Relaxed structures from a DFT study of Cd on Y's site in YAl3N4 (Cm)

They can include metastable forms and reference structures, such as a clean host or a free molecule. Learned potentials proposed many of the starting structures, and made any amorphous part.

A periodic cell (Al27CdN36Y8, charge +3, atomic moments summing to 1.3 μB), relaxed in HSE06 with forces of up to 0.42 eV/Å left:
72
Lattice="0 -9.8123 0 9.1326 0 5.0285 -8.6343 -4.9061 5.0669" pbc="T T T"
Y 0.107 -2.898 0.217
N 1.363 -0.964 1.077
N 0.019 -8.114 1.251
N 0.159 -4.714 1.294
Al 1.646 -8.056 2.074
Al 1.844 -4.919 2.085
Al -1.382 -8.15 2.416
Al -1.336 -4.892 2.408
Al 2.556 -1.82 2.471
Al -1.723 -11.397 2.59
N -1.2 -3.17 3.334
N -1.216 -9.842 3.379
N -1.26 -6.511 3.436
N 4.489 -1.683 3.351
N 4.748 -8.186 3.483
N 4.76 -4.98 3.477
N 1.218 -8.199 3.905
N 1.255 -4.925 3.935
N 6.961 -0.089 3.889
N -4.606 -9.837 4.01
N -4.71 -6.576 3.959
N -4.65 -3.339 3.987
N 1.405 -1.671 3.954
N 7.302 -3.271 4.05
Al -5.619 -4.949 4.23
Al 0.414 -9.859 4.425
Al 0.426 -3.266 4.424
Al -5.531 -11.488 4.465
Al -5.548 -8.232 4.494
Al 0.349 -6.553 4.461
Al 6.371 -4.932 4.503
Al 6.312 -1.765 4.545
Al 6.315 -8.097 4.58
Y 3.149 -8.186 4.988
Y -2.775 -6.601 5.048
Y 3.189 -4.945 5.023
Y -2.696 -3.335 5.039
Y -2.659 -9.823 5.101
Y 3.25 -11.445 5.255
N -6.292 -5.038 6.321
N -2.465 -4.969 6.341
N -2.591 -11.513 6.372
N 3.301 -9.718 6.443
N -2.497 -8.194 6.442
N 3.319 -6.582 6.376
N 3.336 -3.367 6.422
N -5.87 -11.492 6.531
N 0.087 -9.855 6.485
N 5.993 -8.174 6.535
N 0.13 -6.607 6.487
N 6.02 -4.937 6.513
N 0.087 -3.289 6.454
N 5.902 -1.652 6.482
N -5.697 -8.289 6.56
Al -0.746 -4.973 7.038
Al -0.879 -11.486 7.134
Al 5.021 -6.564 7.121
Al 4.98 -9.718 7.179
Al -0.802 -8.206 7.184
Al 5.017 -3.383 7.151
Al -4.042 -11.501 7.517
Al 1.808 -9.806 7.533
Al -3.942 -8.332 7.525
Al 1.832 -6.606 7.481
Al 1.806 -3.293 7.467
Al -3.338 -4.918 7.902
N 2.003 -11.479 8.437
N 1.855 -4.946 8.398
N 1.886 -8.21 8.604
N -1.394 -11.47 9.021
Cd 0.284 -14.468 9.85
Y 0.535 -11.303 10.055

A periodic cell (Al27CdN36Y8, charge +2, atomic moments summing to 0.7 μB), relaxed in HSE06 with forces of up to 0.49 eV/Å left:
72
Lattice="0 -9.8123 0 9.1326 0 5.0285 -8.6343 -4.9061 5.0669" pbc="T T T"
Y 0.04 -6.792 0.178
Y 0.041 -3.012 0.175
N 0.141 -4.902 1.141
N 0.17 -10.533 1.541
N 0.17 -9.093 1.541
Al 1.819 -4.903 2.021
Al 2.029 -8.325 2.133
Al 2.028 -1.481 2.134
Al -1.332 -4.906 2.305
Al -1.46 -11.288 2.502
Al -1.462 -8.34 2.502
N -1.106 -6.611 3.209
N -1.106 -3.204 3.213
N 4.75 -4.907 3.39
N 4.678 -8.192 3.454
N 4.678 -1.623 3.453
N -1.361 -9.814 3.654
N 1.288 -11.394 3.91
N 1.289 -8.225 3.909
N 1.305 -4.903 3.877
N -4.714 -9.809 4.014
N -4.584 -6.561 3.963
N 7.296 -6.577 4.018
N -4.586 -3.246 3.961
N 7.297 -3.227 4.018
Al 0.448 -6.553 4.37
Al 0.448 -3.254 4.373
Al -5.563 -11.476 4.47
Al 6.296 -8.173 4.459
Al -5.563 -8.144 4.47
Al -5.446 -4.904 4.496
Al 6.4 -4.903 4.459
Al 6.296 -1.633 4.459
Al 0.345 -9.81 4.557
Y -2.6 -6.582 4.944
Y -2.602 -3.229 4.944
Y 3.242 -4.906 5.008
Y 3.191 -11.408 5.075
Y 3.191 -8.217 5.074
Y -2.854 -9.814 5.234
N -2.562 -4.906 6.235
N -2.558 -11.536 6.439
N -2.559 -8.091 6.438
N 3.357 -6.551 6.36
N 0.113 -6.536 6.437
N 0.116 -3.273 6.44
N 3.357 -3.262 6.36
N -5.927 -11.511 6.505
N 6.011 -11.405 6.501
N 3.275 -9.812 6.472
N 6.009 -8.216 6.502
N -5.926 -8.106 6.507
N -5.639 -4.904 6.526
N 6.016 -4.904 6.475
N 0.082 -9.81 6.559
Al -0.883 -4.904 7.002
Al 5.056 -6.54 7.112
Al 5.056 -3.268 7.111
Al -0.837 -11.472 7.182
Al 4.986 -9.81 7.178
Al -0.839 -8.149 7.182
Al -4.037 -11.494 7.537
Al -4.038 -8.132 7.537
Al 1.878 -6.55 7.467
Al -3.924 -4.908 7.489
Al 1.879 -3.268 7.469
Al 1.795 -9.815 7.603
N 2.13 -4.909 8.424
N 1.892 -11.5 8.563
N 1.893 -8.131 8.562
N -1.581 -4.902 8.868
Cd 0.385 -4.902 9.503

A periodic cell (Al27CdN36Y8, charge +1), relaxed in HSE06 with forces of up to 0.11 eV/Å left:
72
Lattice="0 -9.8123 0 9.1326 0 5.0285 -8.6343 -4.9061 5.0669" pbc="T T T"
Y 0.043 -6.801 0.168
Y 0.044 -3.004 0.166
N 0.142 -4.903 1.155
N 0.157 -8.991 1.47
N 0.157 -0.819 1.469
Al 1.808 -4.904 2.032
Al 1.933 -8.349 2.138
Al 1.933 -1.46 2.138
Al -1.315 -4.906 2.319
Al -1.396 -11.277 2.483
Al -1.397 -8.35 2.484
N -1.099 -6.608 3.231
N -1.099 -3.205 3.233
N 4.744 -4.908 3.394
N 4.694 -8.191 3.456
N 4.694 -1.626 3.456
N -1.334 -9.814 3.658
N 1.308 -4.905 3.898
N 1.302 -11.403 3.962
N -4.704 -9.81 4.027
N 1.304 -8.22 3.963
N -4.585 -6.562 3.973
N 7.293 -6.574 4.017
N -4.587 -3.246 3.971
N 7.293 -3.234 4.017
Al 0.453 -6.559 4.396
Al 0.452 -3.251 4.396
Al -5.561 -11.476 4.487
Al 6.31 -8.181 4.46
Al -5.561 -8.145 4.487
Al -5.463 -4.905 4.508
Al 6.399 -4.904 4.461
Al 6.31 -1.628 4.46
Al 0.361 -9.811 4.569
Y -2.599 -6.586 4.946
Y -2.602 -3.229 4.946
Y 3.245 -4.906 5.018
Y 3.213 -11.406 5.078
Y 3.215 -8.218 5.078
Y -2.834 -9.815 5.223
N -2.569 -4.908 6.236
N -2.565 -11.532 6.441
N -2.567 -8.097 6.44
N 3.367 -6.552 6.364
N 3.367 -3.26 6.364
N -5.936 -11.516 6.519
N 6.022 -11.407 6.512
N 3.291 -9.812 6.48
N 6.021 -8.215 6.514
N -5.936 -8.104 6.521
N 0.105 -6.537 6.452
N -5.663 -4.904 6.545
N 6.022 -4.904 6.485
N 0.109 -3.276 6.455
N 0.079 -9.812 6.574
Al -0.891 -4.906 7.026
Al 5.065 -6.547 7.12
Al 5.065 -3.262 7.119
Al -0.844 -11.473 7.187
Al 5.005 -9.811 7.185
Al -0.845 -8.151 7.187
Al -4.056 -11.5 7.533
Al -4.057 -8.129 7.533
Al 1.883 -6.545 7.474
Al -3.941 -4.909 7.491
Al 1.883 -3.273 7.475
Al 1.805 -9.815 7.602
N 2.136 -4.91 8.408
N 1.906 -11.497 8.559
N 1.906 -8.133 8.559
N -1.584 -4.904 8.863
Cd 0.393 -4.902 9.533

A periodic cell (Al27CdN36Y8, charge -1), relaxed in HSE06 with forces of up to 0.20 eV/Å left:
72
Lattice="0 -9.8123 0 9.1326 0 5.0285 -8.6343 -4.9061 5.0669" pbc="T T T"
N 0.142 -4.907 1.291
N 0.159 -8.201 1.354
N 0.16 -1.609 1.351
Al 1.848 -8.214 2.069
Al 1.839 -4.905 2.059
Al 1.848 -1.594 2.069
Al -1.314 -8.205 2.432
Al -1.317 -4.907 2.431
Al -1.313 -1.609 2.428
N 4.716 -8.171 3.436
N -1.211 -6.545 3.426
N 4.712 -4.907 3.43
N -1.209 -3.267 3.425
N 4.714 -1.644 3.436
N -1.223 -9.814 3.468
N 1.286 -4.904 3.94
N -4.629 -9.81 3.964
N 1.299 -8.179 3.966
N -4.631 -6.538 3.972
N -4.63 -3.267 3.973
N 1.3 -1.629 3.967
Al -5.524 -11.447 4.477
Al 0.4 -9.811 4.472
Al -5.523 -8.173 4.475
Al 6.34 -8.189 4.455
Al 0.399 -6.545 4.459
Al -5.555 -4.904 4.504
Al 6.335 -4.905 4.455
Al 0.399 -3.263 4.458
Al 6.339 -1.62 4.456
Y 3.224 -8.178 5.04
Y -2.7 -6.539 5.04
Y 3.211 -4.909 5.034
Y -2.697 -3.277 5.04
Y 3.226 -1.63 5.041
Y -8.616 -11.512 5.061
Y -2.714 -9.812 5.062
Y -8.619 -8.111 5.058
N -2.566 -11.456 6.392
N 3.354 -9.811 6.378
N -2.566 -8.172 6.392
N 3.352 -6.536 6.376
N -2.558 -4.908 6.376
N 3.352 -3.276 6.376
N -5.816 -11.45 6.521
N 0.101 -9.812 6.517
N -5.817 -8.172 6.519
N 6.024 -8.175 6.503
N 0.103 -6.543 6.507
N 6.024 -4.903 6.499
N 0.104 -3.268 6.507
N 6.023 -1.633 6.503
N -5.76 -4.905 6.551
Al -0.861 -11.45 7.143
Al 5.062 -9.809 7.119
Al -0.86 -8.174 7.144
Al 5.057 -6.538 7.124
Al 5.056 -3.271 7.126
Al -0.856 -4.906 7.154
Al -4.045 -11.453 7.508
Al 1.877 -9.812 7.501
Al -4.046 -8.173 7.507
Al 1.873 -6.526 7.509
Al -4.02 -4.908 7.517
Al 1.872 -3.286 7.51
N 2.005 -11.448 8.472
N 2.006 -8.176 8.472
N 2.003 -4.906 8.476
N -1.422 -11.448 9.011
N -1.424 -8.173 9.012
N -1.469 -4.905 8.973
Cd 0.452 -4.905 10.037

A periodic cell (Al27CdN36Y8, atomic moments summing to 0.8 μB), relaxed in HSE06 with forces of up to 0.24 eV/Å left:
72
Lattice="0 -9.8123 0 9.1326 0 5.0285 -8.6343 -4.9061 5.0669" pbc="T T T"
Y 0.025 -6.637 0.013
N 0.146 -4.907 1.256
N 0.158 -8.332 1.388
N 0.158 -1.48 1.386
Al 1.895 -8.242 2.104
Al 1.838 -4.905 2.058
Al 1.894 -1.567 2.103
Al -1.32 -4.906 2.398
Al -1.366 -11.387 2.456
Al -1.367 -8.238 2.457
N 4.709 -8.179 3.436
N -1.181 -6.557 3.372
N 4.723 -4.907 3.416
N -1.181 -3.255 3.373
N 4.708 -1.637 3.434
N -1.251 -9.812 3.508
N 1.293 -4.904 3.929
N 1.304 -11.432 3.967
N -4.646 -9.81 3.976
N 1.305 -8.189 3.967
N -4.62 -6.541 3.973
N -4.622 -3.265 3.973
Al 6.33 -8.185 4.447
Al 0.416 -6.547 4.446
Al 6.35 -4.904 4.45
Al 0.415 -3.261 4.445
Al 6.329 -1.624 4.447
Al -5.529 -11.453 4.474
Al 0.392 -9.81 4.495
Al -5.528 -8.168 4.474
Al -5.536 -4.904 4.503
Y -2.672 -6.551 5.02
Y 3.226 -4.906 5.024
Y -2.672 -3.265 5.019
Y 3.227 -11.443 5.051
Y -2.741 -9.814 5.1
Y 3.227 -8.179 5.052
Y -8.608 -8.082 5.08
N -2.558 -4.908 6.341
N -2.568 -11.475 6.4
N 3.342 -9.812 6.397
N -2.568 -8.154 6.4
N 3.354 -6.534 6.376
N 3.354 -3.276 6.376
N -5.848 -11.465 6.52
N 0.096 -9.811 6.523
N -5.849 -8.157 6.52
N 6.019 -8.182 6.499
N 0.105 -6.538 6.489
N -5.747 -4.905 6.549
N 6.026 -4.903 6.49
N 0.107 -3.272 6.489
N 6.019 -1.626 6.498
Al -0.856 -11.457 7.142
Al 5.047 -9.81 7.133
Al -0.855 -8.167 7.143
Al 5.056 -6.533 7.124
Al -0.862 -4.905 7.119
Al 5.056 -3.274 7.124
Al -4.049 -11.464 7.51
Al 1.86 -9.813 7.51
Al -4.049 -8.164 7.509
Al 1.871 -6.529 7.494
Al -4.001 -4.908 7.502
Al 1.87 -3.285 7.494
N 1.98 -11.456 8.485
N 1.981 -8.171 8.484
N 2.019 -4.907 8.466
N -1.485 -4.904 8.944
N -1.398 -11.453 9.019
N -1.398 -8.166 9.02
Cd 0.436 -4.906 9.938

A periodic cell (Al27CdN36Y8, charge +3, atomic moments summing to 1.3 μB), relaxed in DD-RSH-CAM with forces of up to 0.31 eV/Å left:
72
Lattice="0 -9.8123 0 9.1326 0 5.0285 -8.6343 -4.9061 5.0669" pbc="T T T"
Y 0.11 -2.914 0.195
N 1.355 -0.966 1.081
N 0.014 -8.105 1.254
N 0.154 -4.711 1.293
Al 1.639 -8.055 2.073
Al 1.839 -4.92 2.086
Al -1.382 -8.15 2.417
Al -1.336 -4.892 2.414
Al 2.553 -1.825 2.471
Al -1.728 -11.401 2.607
N -1.203 -3.173 3.348
N -1.217 -9.843 3.386
N -1.255 -6.511 3.443
N 4.491 -1.68 3.353
N 4.753 -8.184 3.489
N 4.76 -4.975 3.478
N 1.223 -8.199 3.906
N 1.257 -4.923 3.935
N 6.957 -0.085 3.888
N -4.602 -9.838 4.007
N -4.702 -6.574 3.958
N -4.649 -3.342 3.985
N 7.3 -3.27 4.049
N 1.406 -1.672 3.957
Al -5.617 -4.952 4.231
Al 0.414 -9.857 4.426
Al 0.424 -3.266 4.428
Al -5.532 -11.49 4.461
Al -5.542 -8.232 4.488
Al 0.352 -6.553 4.461
Al 6.363 -4.93 4.505
Al 6.315 -1.76 4.547
Al 6.314 -8.09 4.583
Y 3.154 -8.185 4.986
Y -2.77 -6.597 5.047
Y 3.189 -4.948 5.02
Y -2.703 -3.337 5.045
Y -2.663 -9.824 5.103
Y 3.25 -11.446 5.247
N -6.303 -5.045 6.319
N -2.466 -4.967 6.34
N -2.594 -11.511 6.369
N 3.304 -9.722 6.434
N -2.504 -8.194 6.437
N 3.318 -6.584 6.368
N 3.334 -3.364 6.411
N -5.872 -11.493 6.533
N 0.085 -9.854 6.495
N 5.994 -8.173 6.539
N 0.131 -6.607 6.492
N 6.019 -4.935 6.52
N 0.09 -3.289 6.462
N 5.909 -1.655 6.487
N -5.7 -8.289 6.563
Al -0.747 -4.972 7.029
Al -0.885 -11.487 7.134
Al 5.017 -6.566 7.118
Al 5.009 -3.384 7.147
Al 4.977 -9.716 7.177
Al -0.811 -8.204 7.178
Al -4.037 -11.499 7.522
Al 1.817 -9.813 7.526
Al -3.945 -8.329 7.524
Al 1.836 -6.604 7.477
Al 1.812 -3.296 7.467
Al -3.334 -4.916 7.902
N 2.004 -11.481 8.442
N 1.867 -4.948 8.395
N 1.896 -8.216 8.601
N -1.392 -11.464 9.024
Cd 0.293 -14.454 9.841
Y 0.534 -11.308 10.052

A periodic cell (Al27CdN36Y8, charge +2, atomic moments summing to 0.7 μB), relaxed in DD-RSH-CAM with forces of up to 0.23 eV/Å left:
72
Lattice="0 -9.8123 0 9.1326 0 5.0285 -8.6343 -4.9061 5.0669" pbc="T T T"
Y 0.042 -6.78 0.171
Y 0.043 -3.021 0.168
N 0.134 -4.901 1.139
N 0.164 -10.523 1.539
N 0.164 -9.103 1.54
Al 1.81 -4.903 2.023
Al 2.022 -8.327 2.132
Al 2.02 -1.481 2.133
Al -1.332 -4.904 2.309
Al -1.461 -11.283 2.503
Al -1.462 -8.341 2.502
N -1.108 -6.612 3.217
N -1.109 -3.199 3.222
N 4.753 -4.905 3.402
N 4.682 -8.191 3.456
N 4.683 -1.621 3.455
N -1.361 -9.812 3.659
N 1.295 -11.397 3.915
N 1.296 -8.225 3.913
N 1.303 -4.905 3.878
N -4.708 -9.809 4.016
N -4.584 -6.562 3.964
N -4.586 -3.246 3.962
Al 0.446 -6.558 4.368
Al 0.446 -3.252 4.371
Al -5.564 -11.475 4.469
Al 6.299 -8.176 4.454
Al -5.562 -8.146 4.47
Al -5.448 -4.905 4.487
Al 6.4 -4.903 4.464
Al 6.299 -1.633 4.455
Al 0.348 -9.811 4.553
Y -2.607 -6.582 4.946
Y -2.61 -3.232 4.947
Y 3.234 -4.907 5.005
Y 3.197 -11.411 5.072
Y 3.196 -8.214 5.072
Y -2.853 -9.814 5.226
N -2.563 -4.908 6.233
N -2.56 -11.532 6.434
N -2.561 -8.096 6.433
N 3.359 -6.55 6.352
N 0.111 -6.537 6.445
N 0.114 -3.275 6.448
N 3.359 -3.263 6.352
N -5.934 -11.511 6.505
N 6.01 -11.404 6.505
N 3.276 -9.813 6.464
N 6.009 -8.217 6.506
N -5.934 -8.107 6.507
N -5.643 -4.904 6.53
N 6.017 -4.904 6.482
N 0.085 -9.811 6.56
Al -0.887 -4.906 7.002
Al 5.052 -6.54 7.113
Al 5.051 -3.269 7.112
Al -0.841 -11.472 7.178
Al 4.981 -9.811 7.179
Al -0.842 -8.151 7.177
Al -4.026 -11.491 7.544
Al -4.026 -8.133 7.543
Al 1.885 -6.549 7.463
Al -3.924 -4.906 7.487
Al 1.886 -3.265 7.465
Al 1.8 -9.813 7.596
N 2.131 -4.907 8.418
N 1.895 -11.497 8.564
N 1.896 -8.129 8.563
N -1.576 -4.903 8.87
N -1.334 -11.485 9.086
N -1.333 -8.134 9.085
Cd 0.389 -4.9 9.504

A periodic cell (Al27CdN36Y8, charge +1), relaxed in DD-RSH-CAM with forces of up to 0.17 eV/Å left:
72
Lattice="0 -9.8123 0 9.1326 0 5.0285 -8.6343 -4.9061 5.0669" pbc="T T T"
Y 0.044 -6.792 0.158
Y 0.045 -3.013 0.156
N 0.137 -4.902 1.157
N 0.156 -8.989 1.481
N 0.156 -0.821 1.479
Al 1.803 -4.904 2.034
Al 1.929 -8.352 2.14
Al 1.93 -1.457 2.139
Al -1.316 -4.906 2.323
Al -1.395 -11.276 2.486
Al -1.396 -8.35 2.486
N -1.103 -6.608 3.241
N -1.103 -3.205 3.243
N 4.744 -4.908 3.402
N 4.699 -8.189 3.458
N 4.698 -1.628 3.458
N -1.332 -9.813 3.661
N 1.308 -4.905 3.901
N 1.307 -11.405 3.966
N -4.701 -9.81 4.026
N 1.31 -8.218 3.967
N -4.585 -6.561 3.973
N -4.588 -3.247 3.972
Al 0.45 -6.56 4.395
Al 0.449 -3.251 4.396
Al -5.561 -11.475 4.485
Al 6.314 -8.183 4.457
Al -5.56 -8.146 4.486
Al -5.467 -4.905 4.504
Al 6.396 -4.904 4.462
Al 6.313 -1.626 4.456
Al 0.363 -9.811 4.566
Y -2.607 -6.585 4.949
Y -2.609 -3.231 4.949
Y 3.242 -4.907 5.017
Y 3.216 -11.405 5.074
Y 3.217 -8.219 5.074
Y -2.833 -9.815 5.216
N -2.571 -4.908 6.235
N -2.568 -11.528 6.434
N -2.569 -8.102 6.433
N 3.365 -6.554 6.356
N 3.365 -3.258 6.356
N -5.938 -11.515 6.521
N 6.021 -11.408 6.516
N 3.292 -9.813 6.471
N 6.02 -8.215 6.518
N -5.937 -8.105 6.523
N 0.104 -6.536 6.458
N 6.021 -4.905 6.49
N 0.107 -3.276 6.46
N 0.08 -9.811 6.573
N -5.662 -4.905 6.551
Al -0.896 -4.906 7.025
Al 5.059 -6.547 7.119
Al 5.059 -3.263 7.118
Al -0.848 -11.472 7.183
Al 5.002 -9.811 7.182
Al -0.849 -8.152 7.183
Al -4.049 -11.498 7.534
Al -4.049 -8.13 7.534
Al 1.889 -6.545 7.473
Al -3.939 -4.909 7.492
Al 1.889 -3.273 7.473
Al 1.81 -9.815 7.594
N 2.141 -4.909 8.401
N 1.911 -11.495 8.558
N 1.911 -8.135 8.558
N -1.584 -4.905 8.861
N -1.339 -11.479 9.081
N -1.339 -8.141 9.081
Cd 0.398 -4.9 9.543

A periodic cell (Al27CdN36Y8, charge -1), relaxed in DD-RSH-CAM with forces of up to 0.13 eV/Å left:
72
Lattice="0 -9.8123 0 9.1326 0 5.0285 -8.6343 -4.9061 5.0669" pbc="T T T"
N 0.139 -4.907 1.289
N 0.155 -8.187 1.356
N 0.155 -1.623 1.354
Al 1.84 -8.209 2.071
Al 1.834 -4.905 2.06
Al 1.84 -1.6 2.069
Al -1.313 -8.201 2.435
Al -1.314 -4.906 2.435
Al -1.313 -1.611 2.433
N 4.715 -8.173 3.438
N -1.208 -6.543 3.436
N 4.714 -4.907 3.432
N -1.206 -3.268 3.434
N 4.714 -1.642 3.437
N -1.217 -9.813 3.47
N 1.293 -4.904 3.944
N -4.626 -9.809 3.967
N 1.304 -8.18 3.97
N -4.629 -6.536 3.974
N -4.627 -3.27 3.973
N 1.303 -1.628 3.97
Al 6.339 -8.188 4.45
Al 6.339 -1.621 4.449
Al -5.52 -11.448 4.474
Al 0.401 -9.811 4.474
Al -5.522 -8.172 4.474
Al 0.401 -6.545 4.458
Al -5.559 -4.904 4.503
Al 6.334 -4.904 4.453
Al 0.402 -3.264 4.458
Y 3.224 -8.172 5.038
Y -2.701 -6.545 5.037
Y 3.214 -4.904 5.03
Y -2.699 -3.269 5.037
Y 3.225 -1.641 5.038
Y -2.712 -9.815 5.055
N -2.569 -11.454 6.386
N 3.357 -9.812 6.37
N -2.569 -8.175 6.385
N 3.352 -6.535 6.371
N -2.564 -4.907 6.366
N 3.352 -3.276 6.373
N -5.816 -11.448 6.521
N 0.101 -9.811 6.524
N -5.815 -8.174 6.522
N 6.021 -8.176 6.504
N 0.102 -6.541 6.51
N 6.024 -4.904 6.503
N 0.101 -3.269 6.511
N 6.022 -1.632 6.502
N -5.771 -4.905 6.557
Al -0.866 -11.451 7.141
Al 5.06 -9.81 7.122
Al -0.866 -8.172 7.14
Al 5.054 -6.539 7.126
Al 5.054 -3.27 7.126
Al -0.866 -4.906 7.152
Al -4.042 -11.453 7.508
Al 1.885 -9.813 7.499
Al -4.042 -8.174 7.508
Al 1.877 -6.527 7.509
Al -4.022 -4.907 7.511
Al 1.876 -3.285 7.509
N 2.01 -11.447 8.476
N 2.009 -8.178 8.476
N 2.01 -4.906 8.47
N -1.419 -11.446 9.011
N -1.419 -8.174 9.011
N -1.473 -4.904 8.969
Cd 0.455 -4.903 10.041
Y 0.514 -11.508 10.085
Y 0.513 -8.116 10.085

A periodic cell (Al27CdN36Y8, atomic moments summing to 0.8 μB), relaxed in DD-RSH-CAM with forces of up to 0.11 eV/Å left:
72
Lattice="0 -9.8123 0 9.1326 0 5.0285 -8.6343 -4.9061 5.0669" pbc="T T T"
Y 0.023 -6.645 0.013
Y 0.024 -3.167 0.013
N 0.14 -4.907 1.25
N 0.158 -8.321 1.391
N 0.159 -1.49 1.387
Al 1.895 -8.239 2.103
Al 1.831 -4.905 2.054
Al 1.893 -1.57 2.101
Al -1.32 -4.906 2.402
Al -1.362 -11.39 2.457
Al -1.364 -8.235 2.46
N 4.711 -8.176 3.439
N -1.182 -6.556 3.382
N 4.722 -4.907 3.423
N -1.181 -3.255 3.382
N 4.712 -1.639 3.438
N -1.245 -9.813 3.509
N 1.297 -4.904 3.928
N -4.644 -9.81 3.98
N 1.314 -8.189 3.968
N -4.621 -6.541 3.974
N -4.622 -3.265 3.972
N 1.313 -1.62 3.968
Al 6.332 -8.185 4.445
Al 0.417 -6.548 4.442
Al 6.347 -4.904 4.45
Al 0.417 -3.261 4.442
Al 6.333 -1.623 4.445
Al -5.53 -11.454 4.471
Al 0.397 -9.811 4.491
Al -5.53 -8.167 4.471
Al -5.54 -4.904 4.499
Y -2.677 -6.548 5.013
Y 3.22 -4.905 5.024
Y -2.678 -3.267 5.012
Y 3.229 -11.442 5.05
Y -2.741 -9.814 5.093
Y 3.228 -8.182 5.052
N -2.564 -4.908 6.338
N -2.57 -11.474 6.392
N 3.341 -9.813 6.393
N -2.569 -8.155 6.393
N 3.352 -6.536 6.37
N 3.352 -3.276 6.371
N -5.844 -11.463 6.523
N 0.095 -9.811 6.523
N -5.844 -8.16 6.523
N 6.019 -8.184 6.505
N 0.101 -6.539 6.49
N 6.024 -4.904 6.495
N 0.102 -3.271 6.492
N 6.02 -1.623 6.504
N -5.747 -4.905 6.556
Al -0.861 -11.455 7.141
Al 5.041 -9.811 7.135
Al -0.861 -8.168 7.142
Al 5.051 -6.536 7.124
Al -0.869 -4.905 7.119
Al 5.051 -3.272 7.124
Al -4.041 -11.461 7.512
Al 1.863 -9.813 7.509
Al -4.041 -8.165 7.511
Al 1.873 -6.53 7.492
Al -3.999 -4.907 7.506
Al 1.872 -3.284 7.492
N 1.979 -11.455 8.49
N 1.98 -8.171 8.489
N 2.027 -4.907 8.459
N -1.488 -4.903 8.942
N -1.393 -11.451 9.022
N -1.393 -8.168 9.023
Cd 0.441 -4.905 9.932

A periodic cell (Al27CdN36Y8, charge +3, atomic moments summing to 1.3 μB), relaxed in r2SCAN with forces of up to 0.52 eV/Å left:
72
Lattice="0 -9.8123 0 9.1326 0 5.0285 -8.6343 -4.9061 5.0669" pbc="T T T"
Y 0.115 -2.9 0.224
N 1.375 -0.959 1.09
N 0.025 -8.121 1.251
N 0.16 -4.714 1.304
Al 1.659 -8.062 2.067
Al 1.847 -4.92 2.085
Al -1.382 -8.149 2.414
Al -1.339 -4.893 2.411
Al 2.555 -1.815 2.46
Al -1.719 -11.393 2.581
N -1.193 -3.168 3.324
N 4.481 -1.683 3.341
N -1.21 -9.837 3.373
N -1.253 -6.512 3.434
N 4.752 -8.184 3.477
N 4.763 -4.98 3.475
N 1.216 -8.196 3.898
N 1.25 -4.925 3.932
N 1.397 -1.668 3.944
N 6.952 -0.086 3.887
N -4.609 -9.836 4.006
N -4.717 -6.574 3.959
N -4.655 -3.338 3.986
N 7.298 -3.272 4.052
Al -5.621 -4.944 4.244
Al 0.416 -9.855 4.422
Al 0.426 -3.264 4.423
Al -5.529 -11.487 4.465
Al -5.548 -8.233 4.494
Al 0.353 -6.554 4.464
Al 6.369 -4.93 4.506
Al 6.308 -1.764 4.547
Al 6.317 -8.095 4.579
Y 3.151 -8.182 4.986
Y -2.775 -6.602 5.05
Y 3.188 -4.948 5.024
Y -2.692 -3.335 5.034
Y -2.656 -9.823 5.098
Y 3.241 -11.448 5.256
N -6.281 -5.029 6.311
N -2.459 -4.968 6.343
N -2.591 -11.512 6.376
N 3.303 -9.716 6.448
N 3.319 -6.583 6.387
N 3.331 -3.37 6.434
N -5.868 -11.491 6.526
N 0.086 -9.853 6.484
N -2.495 -8.196 6.453
N 5.995 -8.172 6.534
N 0.131 -6.608 6.489
N 6.019 -4.936 6.516
N 0.087 -3.287 6.451
N 5.893 -1.653 6.481
N -5.697 -8.292 6.555
Al -0.741 -4.971 7.04
Al -0.88 -11.486 7.132
Al 5.023 -6.564 7.123
Al 4.983 -9.717 7.177
Al -0.8 -8.206 7.191
Al 5.016 -3.382 7.152
Al -4.046 -11.498 7.517
Al 1.805 -9.809 7.529
Al -3.95 -8.331 7.526
Al 1.829 -6.607 7.485
Al 1.796 -3.296 7.473
Al -3.345 -4.921 7.9
N 2.008 -11.48 8.432
N 1.849 -4.949 8.406
N 1.888 -8.214 8.6
N -1.398 -11.466 9.017
Cd 0.277 -14.497 9.874
Y 0.536 -11.304 10.051
